Computed values

crystal & system & method & remark & mean polar displacement of Ti along a [Å] & mean polar displacement of Ti along b [Å] & mean polar displacement of Ti along c [Å] \\
\hline
rutile TiO$_2$ supercell (8 formula units) with 4 Te substituting for Ti & single SQS, zero stress, space group P1, ideal rutile axes with a ≤ b & LDA & not checked against measurements; functionals give different forms of the rutile cell; undoped rutile TiO2 comes out much too soft; includes local shifts around the defects & 0.128 & 0.123 & 0.128 \\
perovskite (SrTiO$_3$)_8 cell with Mg occupying 1 and Ta occupying 2 of the Ti positions & lowest-energy config. found, stress = 0, SG P4, pseudocubic a ≤ b ≤ c & LDA & not checked against measurements; omits the quantum motion that keeps real SrTiO3 non-polar; includes local shifts around the defects & 0.000 & 0.000 & 0.041 \\
perovskite (SrTiO$_3$)_8 cell with Sc occupying 1 and Nb occupying 1 of the Ti positions & zero-stress geometry with Cm symmetry, lowest-energy atomic arrangement found, axes chosen so that a$_{pc}$ ≤ b$_{pc}$ ≤ c$_{pc}$ & LDA & not checked against measurements; functionals give different space groups; omits the quantum motion that keeps real SrTiO3 non-polar; includes local shifts around the defects & 0.063 & 0.004 & 0.004 \\
rutile TiO$_2$ with 2 In_Ti and 1 V_O per 12-f.u. cell & lowest-energy config. found, stress = 0, SG Pm, ideal rutile axes a ≤ b & PBEsol & not checked against measurements; the rutile cell can't hold a distortion that may lower it; undoped rutile TiO2 comes out much too soft; includes local shifts around the defects & 0.043 & 0.043 & 0.008 \\
perovskite SrTiO3 with 4 Ca for Sr in 8 formula units & one quasi-random cell, (001) film clamped to the lattice of SrRuO3, space group Pm, pseudocubic axes a ≤ b & r2SCAN+rVV10 & not checked against measurements; the perovskite cell's tilts and polarity may come from its cation order; for one orientation of the dopants; omits the quantum motion that keeps real SrTiO3 non-polar; includes local shifts around the defects & 0.155 & 0.067 & 0.000 \\
anatase-type TiO$_2$ with Ti-site co-doping by 1 Dy and 1 Ta per 8 formula units & relaxed to zero stress, lowest-energy configuration sampled, SG P1, axes as in ideal anatase, a ≤ b & PBEsol & not checked against measurements; functionals disagree on whether it's polar; includes local shifts around the defects & 0.006 & 0.018 & 0.057 \\
perovskite (SrTiO$_3$)_4 cell with Bi occupying 1 and Na occupying 1 of the Sr positions & min-energy config. found, stress = 0, SG Pm, axes a$_{pc}$ ≤ b$_{pc}$ ≤ c$_{pc}$ & r2SCAN+rVV10 & not checked against measurements; omits the quantum motion that keeps real SrTiO3 non-polar; includes local shifts around the defects & 0.016 & 0.000 & 0.209 \\
rutile cell of 8 TiO$_2$ formula units with substitution of 1 W for Ti and 2 N for O & minimum-energy configuration among those examined, no residual stress, sp. gr. Cm, rutile parent-cell axes (a ≤ b) & r2SCAN+rVV10 & not checked against measurements; undoped rutile TiO2 comes out much too soft; includes local shifts around the defects & 0.019 & 0.019 & 0.063 \\